{"compound": "intermetallic Mg2ZrRh (110)", "space_group": "No. 99", "system": "slab thickness = 4.6 Å", "method": "DFT-HSE06", "density of electronic states g(E) within roughly 0.2 eV on either side of the Fermi level [states/eV per atom]": 0.531}
{"compound": "intermetallic Ti2Ru (110)", "space_group": "No. 63", "system": "slab thickness = 8.9 Å", "method": "HISS", "remark": "doubtful: it includes the strain energy of another functional's geometry", "surface energy σ [J/m2]": 2.88}
{"compound": "Sn2SiGe3", "space_group": "No. 25", "system": "N incorporated on the Ge sublattice (next to 2 Ge and 2 Si), 1/12 substitution", "method": "DFT-r2SCAN", "density of electronic states g(E) within roughly 0.4 eV on either side of the Fermi level [states/eV per atom]": 0.185}
{"compound": "yttrium molybdenum nitride (YMoN3)", "space_group": "No. 40", "system": "(100) slab, slab thickness = 5.6 Å", "method": "DFT-PBEsol", "valence band maximum below the vacuum level [eV]": 4.35}